Simulation summary

When the reaction CH$_3$OH* → CH$_3$* + OH* on Ir(111) precovered with 1.9 (Cp) per nm² (1.61 nm² surface supercell) is calculated with RPBE//rev-vdW-DF2 (remark: the layer has a lower arrangement that the search missed), the activation barrier from the adsorbed reactant is 2.19 eV, the reverse activation barrier from the separately adsorbed products is 1.95 eV and the energy of the transition state relative to the gas-phase reactant is 2.17 eV. When the reaction Rh(CH2CHCHCH2)(Cp)* → Rh(Cp)* + CH2CHCHCH2* on Rh(211) precovered with 7.9 NH per nm² (1.78 nm² surface supercell) is calculated with r2SCAN+rVV10//rev-vdW-DF2 (remark: the same calculation in rev-vdW-DF2 missed its lab check on clean surfaces' barriers; the slab's lower magnetic state isn't used), the activation barrier from the adsorbed reactant is 0.42 eV and the energy of the transition state relative to the gas-phase reactant is -0.76 eV.